{"formula": "Zn4SbP3I4", "sg": "Cm", "xc": "HSE06+D3(BJ)", "remark": "doubtful: it includes the strain energy of another functional's geometry", "energy of mixing from ZnSbI and ZnPI in the Cmcm structure [meV/atom]": -7.277}
{"formula": "Zn2SbPI2", "sg": "Pm", "xc": "r2SCAN+D3(BJ)", "remark": "doubtful: it includes the strain energy of another functional's geometry", "energy of mixing from ZnSbI and ZnPI in the Cmcm structure [meV/atom]": 9.585}